Calculated properties

| formula | symmetry | case | theory | average DOS within approximately ±0.2 eV of the Fermi level [states/eV per atom] | ⟨vF⟩ [10⁵ m/s] | spin polarization ratio near the Fermi energy [%] | largest single-site spin moment (m_max) [μ_B] |
|---|---|---|---|---|---|---|---|
| RuCo2Cu | Imm2 | under uniaxial strain of -4.5% in the [010] direction | DFT-PBE | 1.212 | 2.205 | -0.66 | 1.207 |